crystal, space group, functional, result
Ba3Hf2PbO9, P-3m1, TM, conduction-band effective mass 0.59 m0
BaVPO6, P312, GW (G0W0 from r²SCAN), calculated band gap Eg 3.22 eV